First-principles data

polar o-ZrO2 co-doped on the cation sublattice with Ge (3.12%) and Sn (3.12%), unstressed, a single quasi-random Zr30GeSnO64 supercell, uniform P reversal in which polar and spacer layers trade places
functional: DFT-PBEsol
remark: not checked against measurements
polarization reversal barrier: 26.2 meV per formula unit
E_reversed − E_initial (dopants fixed in place): 0.9 meV per formula unit
Psp (half the switching charge along c): 48.6 μC/cm²

Mn impurity in a Σ3 [1-10](112) symmetric tilt boundary of FCC Ir, dopant on Ir site, 1.38 dopant atoms/nm²
functional: DFT-PBEsol
magnetic moment at the Mn solute site: 2.61 μ_B

wurtzite ZnS with Cd on 50% of the cation sites, stress-free, one quasi-random Zn24Cd24S48 cell
functional: DFT-HSE06
remark: not checked against measurements
kt²: 0.9 %

an O vacancy near the interface of monoclinic HfO2(001) on amorphous SiO2, 5.9 Å into the monoclinic HfO2 from interface 2, total charge +1, reaction: H in the O vacancy → the vacancy + H on a nearby anion
functional: DFT-HSE06
remark: one path at one site in one model; not checked against measurements
forward energy barrier: 3.23 eV

amorphous InGaZnO4 with 6.9 OH per nm², band of the bend of OH bonded to Ga (the lower in wavenumber of 2 such; one mode per cell) at the reacting site after the step O-H* + AlMe3 → O-AlMe2* + CH4, 1.2 nm² cell
functional: rev-vdW-DF2
remark: not checked against measurements; one small patch, and a learned potential made the glass; the product may have lower forms
IR band intensity per simulation cell (electric field along the surface normal): 16 km/mol

β-Ga2O3 [C2/m], Li on Ga's site next to Sn on Ga's site, in its lowest form at each charge
functional: HSEsol
remark: the supercell may bias an open shell's anisotropy; not checked against measurements
linear strain dependence of the formation energy under in-plane biaxial tension on (001), defect charge +1, Fermi level pinned at the valence band edge: -199 meV/%
strain sensitivity of the charged-state formation energy at the VBM, q = +1, uniaxial tensile stress along [100], signed per unit tensile strain: -93 meV/%

uncovered (111) face of In2O3 in its bixbyite form, surface In atom (bonded to 5 O, and to S of the adsorbate; 0.8 Å below the adsorbate-free surface's top heavy atom; one of 2 alike) beside reacted H2S (split into SH (on In) and H (on O)), adsorbate coverage of 0.56 per nm²
functional: PBEsol ΔSCF on r²SCAN+rVV10 geometries
remark: its lab check passed, but had no case like this; other products may be lower
indium 3d5/2 core-electron binding energy shift (ΔCEBE) from the same level in the substrate: 0.13 eV

cleavage of the Si–Cl bond in Si(SiH3)3–Cl (a cluster model of halogen-etched silicon) by NH3 in aqueous solution, explicit solvation by 3 further H2O, 1 mol dm⁻³ etchant, by an associative mechanism
functional: B3LYP-D4/C-PCM
remark: this method missed its lab check; rough, as its top isn't a saddle
free-energy increase ΔG at 25 °C between the two states identified by ωB97M-V as setting the barrier: 38.3 kJ mol⁻¹

HCOOH(ads) → CHOH(ads) + O(ads) on Ru(0001) with 1.3 nm⁻² of preadsorbed 2,3-dimethylbutadiene, 1.59 nm² cell, dmbd: 2,3-dimethylbutadiene
functional: r²SCAN+rVV10//rev-vdW-DF2
remark: not checked against measurements; an adsorbed state may be short-lived
ΔEr (each adsorbed species calculated separately): -0.77 eV

an O vacancy near the interface of amorphous ZrO2 on amorphous Al2O3, 5.2 Å into the amorphous Al2O3 from interface 1, at a site bonded to 3 Al
functional: DFT-r2SCAN
remark: one site in one model; a metastable level in HSE06; the same calculation in HSE06 missed its lab check
(+1/0) charge transition level above the VBM of amorphous ZrO2: 1.75 eV

alpha-cristobalite SiO2 (101) surface carrying 4.9 × 10¹⁴ single silanols/cm², band of the Si-O stretch of O bonded to Mg and Si (the lower in wavenumber of 2 such; one mode per cell) at the reacting site before the step Mg-O-H* + HfCl4 → Mg-O-HfCl3* + HCl (earlier: MgCp2 binds at O-H and loses Cp as CpH, then H2O replaces the grafted group's Cp with OH, releasing CpH), 1.6 nm² surface cell
functional: r²SCAN+rVV10
remark: such values missed their lab check in r2SCAN+rVV10; other bonds also changed, which the equation doesn't show
ν̃_harm: 1054 1/cm
harmonic frequency ω of the deuterated analog (D for H): 1053 1/cm

bare GaSb(110), reaction NH3(g) → NH2* + H* (dissociative adsorption; NH2 goes to the Ga atom and H to the Sb atom) at two bonded surface atoms (bare Ga and bare Sb), 1.58 nm² supercell
functional: r²SCAN+rVV10
remark: this method missed its lab check on barriers
energy barrier measured from the adsorbed state: 2.13 eV
ETS relative to separated reactants: 0.91 eV
Ea,rev: 0.65 eV

aluminum nitride (AlN), aluminum-site phosphorus, q = +2, C3v
functional: HSE06 at r²SCAN's lattice
average P–N bond length over 4 bonds to the defect P: 1.689 Å

amorphous hydrogenated carbon (a-C:H) containing 36 at.% hydrogen (C96H54 model), reaction C=C + HCl → C(Cl)-CH of one molecule with one C=C bond, typical C=C site, d = 1.36 Å, attacked C bonded to 3 C, opposite C bonded to 3 C at 117° and 117° to the C=C bond
functional: PBE0-D3(BJ) on r²SCAN+rVV10 geometries
remark: the glass is a bond-switching model; a higher saddle may lie on the way
calculated E_LUMO − E_HOMO at Γ for the TS cell: 2.02 eV

diffusion of the pair of substitutional Cl and a vacancy on Si sites along the coincidence interface of tetragonal MoSi2(110) with Ta-terminated WC-type TaN(0001), surface cell ratio 4:9, misorientation 0.1°, ε1 = 2.8% and ε2 = 2.5% in TaN
functional: RPBE
remark: the same calculation in r2SCAN missed its lab check; an idealized interface
E_segr vs the same defect in bulk MoSi2 (<0 = bound): -1.97 eV

Al3 Pd2 [No. 164], freestanding 2.06 nm thick membrane with (0001) surface orientation, made, 20-atomic-layer slab, both surfaces Al-terminated, unrelaxed spacing of 1.02 Å to the subsurface Pd layer, T = 300 K, transport along [11-20]
functional: RPBE on rescaled r²SCAN geometries
remark: not checked against measurements
ballistic conductance divided by width (Gb/W): 13.8 G₀/nm
ballistic conductance per unit area: 0.512 ×10¹⁵ S/m²
(G_bal/A)/(G_bal/A)_bulk: 0.938
(σ/τ)/(σ/τ)_bulk at equal constant τ: 0.954